Compound  System  Functional  Remark  Reaction energy of ligand uptake [eV]
GaF3(01-12) with one added GaF3 unit  reaction Ga(CH3)* + F* + Al(CH3)3(g) → Ga(CH3)2* + AlF(CH3)2(g) at the added Ga atom (originally bonded to 6 F), 2.01 nm² cell  ωB97M-V//r2SCAN+rVV10  not checked against measurements; a state may be metastable  -0.92
clean surface of amorphous HfO2  reaction Hf(CH3COO)2* + CH3COOH(g) → Hf(CH3COO)3* + H* (on O) at a top Hf atom (originally bonded to 5 O), surface area of 1.19 nm² per cell  ωB97M-V//r2SCAN+rVV10  not checked against measurements; a state may be metastable; one patch of a glass that a learned potential made  -1.19
(0001) surface of fluorinated α-Al2O3, 15.3 F atoms/nm²  reaction AlI2* + F* + HI(g) → AlI3* + HF(g) at a top Al atom (originally bonded to 3 O and 3 F), surface area of 1.37 nm² per cell  RPBE//r2SCAN+rVV10  not checked against measurements  0.71
5-fold site of α-AlF3(01-12)  reaction Al* + F* + H(Me2amd)(g) → Al(Me2amd)* + HF(g) (Me2amd = N,N'-dimethylacetamidinate) at a top Al atom (originally bonded to 5 F), surface area of 1.92 nm² per cell  RPBE//r2SCAN+rVV10  not checked against measurements  0.17
(10-10) surface of fluorinated wurtzite-type ZnO, 11.9 F atoms/nm²  reaction Zn* + F* + H(Me2amd)(g) → Zn(Me2amd)* + HF(g) (Me2amd = N,N'-dimethylacetamidinate) at a top Zn atom (originally bonded to 4 F and 1 O), surface area of 1.34 nm² per cell  r2SCAN+rVV10  not checked against measurements; the surface is metastable, as it has a lower form  -0.50
amorphous form of HfF4  reaction HfI* + F* + HI(g) → HfI2* + HF(g) at a top Hf atom (originally bonded to 6 F), surface area of 1.39 nm² per cell  HSE06-D3(BJ)//r2SCAN+rVV10  not checked against measurements; one site of one small amorphous model  0.25
HfF4 (100)  reaction Hf(OCH3)2* + F* + CH3OH(g) → Hf(OCH3)3* + HF(g) at a top Hf atom (originally bonded to 6 F), surface area of 1.52 nm² per cell  r2SCAN+rVV10  not checked against measurements; a state may be metastable  0.41
fluorinated β-Ga2O3(010), θ(F) = 11.6 nm⁻²  reaction Ga(SCH3)2* + F* + CH3SH(g) → Ga(SCH3)3* + HF(g) at a top Ga atom (originally bonded to 3 F and 2 O), surface area of 1.37 nm² per cell  rev-vdW-DF2//r2SCAN+rVV10  not checked against measurements; a state may be metastable; the surface is metastable, as it has a lower form  0.17
fluorinated monoclinic ZrO2(-111), with 18.0 F per nm²  reaction ZrH3* + F* + H2(g) → ZrH4* + HF(g) at a top Zr atom (originally bonded to already come out onto the surface, 6.4 Å from its site, and has 6 F), in a rebuilt form of the surface, 1.33 nm² cell  ωB97M-V//r2SCAN+rVV10  not checked against measurements; includes a rearrangement of the surface; the surface has many rebuilt forms, and lower ones may exist; the surface is metastable, as it has a lower form  1.98
fluorinated bixbyite In2O3(111), with 3.4 F per nm²  reaction In* + F* + Si(CH3)3(OCH3)(g) → In(OCH3)* + SiF(CH3)3(g) at a top In atom (originally bonded to 3 O and 3 F), 1.78 nm² cell  RPBE//r2SCAN+rVV10  not checked against measurements  -0.36